Computed values

With r2SCAN+rVV10, we obtain for a surface Ru atom (bonded to 9 Ru, and to Ni of the adsorbate; level with the adsorbate-free surface's top heavy atom) beside the adsorbed product of the step Ni(CO)4 → Ni(CO)3* + CO* on clean Ru(0001) (coverage 0.99 × 10¹⁴ cm⁻²) (remark: the product may have lower forms) a minimum bond distance r_min(Ru–Ru) of 2.56 angstrom, a maximum Ru–Ru bond length of 2.82 angstrom and a bond length between surface Ru and adsorbate Ni of 2.41 angstrom.